Calculated properties

We ran r2SCAN meta-GGA on LaPdGe in P63/mmc and found that its bulk resistivity at room temperature is 75.8 μΩ-cm. We ran r2SCAN meta-GGA on CsRb$_3$Na$_2$P$_2$ in P3m1 and found that its heat of formation is -0.36 eV/atom. We ran r2SCAN meta-GGA on BaRu$_2$C$_2$ in I4/mmm (at the lattice parameters of BaFe$_2$C$_2$) and found that its average nearest-neighbor distance is 2.239 Å and its average nearest-neighbor distance at the 4-coordinate Ru site is 2.038 Å. We ran SCAN on Sn4C5 in I4/m (remark: doubtful: it includes the strain energy of another functional's geometry) and found that its heat of formation is 1.78 eV/atom.